r²SCAN run on orthorhombic Ra2Pd2Au (Cmcm) finished: bulk modulus = 42 GPa